First-principles data

With ωB97M-V/SMD//B3LYP-D4, we obtain for the second transition state in the aqueous cleavage of the Si-H bond of SiH2(SiH3)-H (a cluster model of silicon) by F⁻ with NH4⁺ (3 further explicit waters, etchant at 1 mol/L, its parts already together, associative path; at this point: Si-H breaks and H transfer) a Wiberg bond index of the Si–H bond to the leaving group of 0.26, an IAO-derived charge of the silicon center of 0.77 e and an IAO atomic charge on the departing H atom of -0.23 e.
Calculations on the intermediate in the aqueous oxidation of the Si-H bond of SiH(GeH3)(OH)-H (a cluster model of SiGe) by H2O2 (3 further explicit waters, etchant at 1 mol/L, multistep oxidation; at this point: adduct) with ωB97M-V/SMD//B3LYP-D4 yield a Wiberg bond index of the Si–H bond to the leaving group of 0.89, an IAO-derived charge of the silicon center of 0.92 e and an IAO atomic charge on the departing H atom of -0.20 e.